First-principles data

TiN(100) with 2 O substituted for each N at 1.4 per nm², from the bare surface, recoil ejection of TiO2 from the surface, outward-normal kick to the whole TiO2 group incl. shared ligands, 4 Ti-N and 4 O-Ti bonds to the surface, Ti 1.65 Å below the highest atom, 0.71 nm² cell, 0 K by r²SCAN -> average Ti-N bond length to the surface before the kick 2.28 Å, average O-Ti bond length to the surface before the kick 2.20 Å, group-internal mean Ti–O bond length, pre-kick 1.94 Å, initial net Bader charge of the group -0.38 e, q(Ti) of the kicked atom (Bader partitioning, before recoil) 1.96 e, average Bader charge on the bonded N neighbours prior to recoil -1.70 e